First-principles data

formula; theory; remark; activation energy along the proposed path, from the adsorbed reactant [eV]
loss of one Cl atom from adsorbed Al(CH3)3Cl to the surface, forming Al(CH3)3* and Cl*, on Al-terminated CuAl2(001) (θ phase); RPBE//rev-vdW-DF2; no saddle, as the path falls straight to the products; 0.54